According to GGA-PBEsol, tetragonal perovskite PbTiO3 (uniaxial strain ∥ [110]: +1.6%, transverse dimensions constant) has a mean NN distance of 2.003 Å, a minimum distance from Pb to its nearest neighbors of 2.508 Å and a longest center-to-vertex distance in the Pb coordination polyhedron of 2.829 Å. According to GGA-PBE, RbCdF3 (Pm-3m) (-2.25% biaxial strain in the (110) plane, other dimensions held) has a mean NN distance of 2.393 Å, a minimum distance from Cd to its nearest neighbors of 2.201 Å and a longest center-to-vertex distance in the Cd coordination polyhedron of 2.226 Å. At the GGA-PBEsol level, MoRu (P4/mmm, tetragonal) (fixed NbRu cell) shows a mean NN distance of 2.724 Å and a mean bond length between the Mo site and its 14 nearest neighbours of 2.903 Å. At the GGA-PBEsol level, Ta6O (C2/m) (-3% biaxial strain in the (001) plane, other dimensions held) shows a mean NN distance of 2.125 Å, a minimum distance from Ta to its nearest neighbors of 2.025 Å and a longest center-to-vertex distance in the Ta coordination polyhedron of 2.200 Å. According to GGA-PBEsol, SrTl2 (P63/mmc, hexagonal) (fixed BaTl2 cell) has a mean NN distance of 3.250 Å and a mean bond length between the Sr site and its 14 nearest neighbours of 3.766 Å. According to GGA-PBE, AuIn (P4/mmm) (+3% uniaxial strain along [001], other dimensions held) has a mean NN distance of 3.068 Å, a minimum distance from In to its nearest neighbors of 3.068 Å and a longest center-to-vertex distance in the In coordination polyhedron of 3.083 Å. According to GGA-PBE, Ga6SbPSe4 (C2/m) (on the lattice of Ga6SbPTe4) has a mean NN distance of 2.662 Å and a mean bond length between the Se site and its 6 nearest neighbours of 2.953 Å. At the PBE+D3(BJ) level, In3GaSe2S2 (P3m1, trigonal) ((0001)-plane biaxial strain: -3%, cell clamped out of plane) shows a mean NN distance of 2.523 Å, a minimum distance from S to its nearest neighbors of 2.505 Å and a longest center-to-vertex distance in the S coordination polyhedron of 2.508 Å. At the GGA-PBEsol level, InGaO3 (R3c) (+1.6% uniaxial strain along [11-20], other dimensions held) shows a mean NN distance of 1.986 Å, a minimum distance from Ga to its nearest neighbors of 1.947 Å and a longest center-to-vertex distance in the Ga coordination polyhedron of 2.134 Å. At the GGA-PBEsol level, B1 KF (uniaxial strain ∥ [111]: +1.5%, transverse dimensions constant) shows a mean NN distance of 2.668 Å, a minimum distance from F to its nearest neighbors of 2.668 Å and a longest center-to-vertex distance in the F coordination polyhedron of 2.668 Å. According to GGA-PBE, a two-dimensional structure of SnSe2 (+0.5% in-plane biaxial strain) has a mean NN distance of 2.751 Å, a height difference Δz between the highest and lowest atoms of 3.180 Å, a minimum distance from Sn to its nearest neighbors of 2.751 Å and a longest center-to-vertex distance in the Sn coordination polyhedron of 2.751 Å. At the GGA-PBEsol level, Mg2CdO3 (C2/m, monoclinic) ((100)-plane biaxial strain: +1.5%, cell clamped out of plane) shows a mean NN distance of 2.140 Å, a minimum distance from Cd to its nearest neighbors of 2.271 Å and a longest center-to-vertex distance in the Cd coordination polyhedron of 2.364 Å.